{"formula": "Rh2BeSi", "sg": "P4/mmm, #123", "xc": "r²SCAN", "density [g/cm³]": 8.72, "energy above competing phases [meV/atom]": 87, "cohesive energy [eV/atom]": 5.61, "states at Fermi level [per eV per atom]": 0.31}